First-principles data

one H2 molecule on free-standing monolayer h-BN with a six-atom hole (one ring) whose 6 rim atoms each carry one H (at the transition state for passing through) was studied in r²SCAN+rVV10, where its highest harmonic vibrational frequency of the guest (sheet fixed) equals 4472 cm^-1, its harmonic vib. freq. of the guest (2nd highest, frozen host) equals 644 cm^-1, its fixed-sheet ν̃_harm of the 3rd highest guest mode equals 586 cm^-1, its harmonic frequency of the guest's 4th highest mode (frozen sheet) equals 398 cm^-1, its harmonic frequency of the guest's 5th highest mode (frozen sheet) equals 210 cm^-1 and its ν_imag along the path (sheet atoms frozen) equals 303 cm^-1.
Within r²SCAN+rVV10, one NH3 molecule on free-standing graphene with a six-atom hole (one ring) whose 6 rim atoms are replaced by O (at the transition state for passing through) is found to have a highest harmonic vibrational frequency of the guest (sheet fixed) of 3691 cm^-1, a harmonic vib. freq. of the guest (2nd highest, frozen host) of 3688 cm^-1, a fixed-sheet ν̃_harm of the 3rd highest guest mode of 3564 cm^-1, a harmonic frequency of the guest's 4th highest mode (frozen sheet) of 1663 cm^-1, a harmonic frequency of the guest's 5th highest mode (frozen sheet) of 1658 cm^-1 and a harmonic frequency of the guest's 6th highest mode (frozen sheet) of 982 cm^-1.